Computed values

Sr2Zn3In6 in P-62m
functional: r2SCAN
quadrupole coupling size (Zn): 5.60 MHz
highest NQR line (Zn): 1.68 MHz

Cs2Li2PuO6 in R-3m
functional: r2SCAN
quadrupole coupling size (Li): 0.404 MHz
highest NQR line (Li): 0.202 MHz
field gradient Vzz (O): 5.29 ×10²¹ V/m²
field gradient's asymmetry (O): 0.04
quadrupole coupling size (O): 3.28 MHz
highest NQR line (O): 0.983 MHz

La2Co2Br in P-6m2
functional: r2SCAN
quadrupole coupling size (Br): 34.1 MHz
highest NQR line (Br): 17.1 MHz

(NH4)2TiF6 in P-3m1
functional: r²SCAN+rVV10
quadrupole coupling size (Ti): 4.00 MHz
highest NQR line (Ti): 0.856 MHz
field gradient Vzz (F): 4.40 ×10²¹ V/m²
field gradient's asymmetry (F): 0.08

natisite-type Na2TiGeO5
functional: r2SCAN
quadrupole coupling size (Ti): 7.97 MHz
highest NQR line (Ti): 1.71 MHz
field gradient Vzz (Ge): 2.17 ×10²¹ V/m²
field gradient's asymmetry (Ge): 0.00
quadrupole coupling size (Ge): 10.3 MHz
highest NQR line (Ge): 1.72 MHz

Ba2ThPuS6 in P21/c
functional: r²SCAN+rVV10
quadrupole coupling size (Th): 316 MHz
highest NQR line (Th): 89.2 MHz

Sr2Cu2Sn in C2/c
functional: r2SCAN
quadrupole coupling size (Cu): 44.0 MHz
highest NQR line (Cu): 22.1 MHz
field gradient Vzz (Sn): 3.31 ×10²¹ V/m²
field gradient's asymmetry (Sn): 0.14

CsNaGa2I8 in R-3
functional: r²SCAN+rVV10
quadrupole coupling size (Na): 0.172 MHz
highest NQR line (Na): 0.086 MHz
field gradient Vzz (Ga): -0.84 ×10²¹ V/m²
field gradient's asymmetry (Ga): 0.00
quadrupole coupling size (Ga): 3.49 MHz
highest NQR line (Ga): 1.75 MHz

NH4GdP4O12 in C2/c
functional: r2SCAN
quadrupole coupling size (Gd): 145 MHz
highest NQR line (Gd): 83.1 MHz

BaCaPb in Pnma
functional: r2SCAN
quadrupole coupling size (Ca): 0.393 MHz
highest NQR line (Ca): 0.082 MHz
field gradient Vzz (Pb): 6.88 ×10²¹ V/m²
field gradient's asymmetry (Pb): 0.33

Fe2RhPd in P4/mmm
functional: r2SCAN
quadrupole coupling size (Pd): 43.5 MHz
highest NQR line (Pd): 13.1 MHz

Ca2Au4InGe3 in P-4m2
functional: r2SCAN
quadrupole coupling size (In): 144 MHz
highest NQR line (In): 23.9 MHz

CaPd4As2 in Cmmm
functional: r2SCAN
quadrupole coupling size (As): 106 MHz
highest NQR line (As): 53.1 MHz

ScMgZr2C in P4/mmm
functional: r2SCAN
quadrupole coupling size (Mg): 0.212 MHz
highest NQR line (Mg): 0.064 MHz
field gradient Vzz (Zr): -22.6 ×10²¹ V/m²
field gradient's asymmetry (Zr): 0.15
quadrupole coupling size (Zr): 96.3 MHz
highest NQR line (Zr): 28.8 MHz

ScTi2NbN4 in P2/m
functional: r2SCAN
quadrupole coupling size (Nb): 11.8 MHz
highest NQR line (Nb): 1.83 MHz

Y3RuCu in Pmmn
functional: r2SCAN
quadrupole coupling size (Cu): 21.0 MHz
highest NQR line (Cu): 10.5 MHz